First-principles data

1. SrAg4In8 in C2/m, no. 12, neutral silver on the indium site (AgIn) (10-fold site), pure-element reservoirs, 26-atom supercell: DFT-PBEsol defect formation energy -0.32 eV
2. TaV3Mo2Os2 in Pn-3m: SevenNet-l3i5 (machine-learned potential) shear modulus (Hill average) 53.30 GPa, Young's modulus (Hill average) 149.1 GPa, highest zone-centre vibration of the computed cell 241.7 cm⁻¹, energy of mixing from Ta2MoOs and V2MoOs in the Fm-3m structure 10.83 meV/atom, Poisson's ratio (Hill average) 0.399, longitudinal speed of sound in a polycrystal 4.980 km/s
3. Zr4SiC2 in P21/m, neutral Zr vacancy (4-fold site), 28-atom cell: HISS density of states within about 0.4 eV of the Fermi level 0.377 states/eV per atom
4. WMoSe2Te2 in C2/m: SevenNet-l3i5+D3(BJ) (machine-learned potential) shear modulus (Hill average) 16.99 GPa, Young's modulus (Hill average) 46.03 GPa, Poisson's ratio (Hill average) 0.354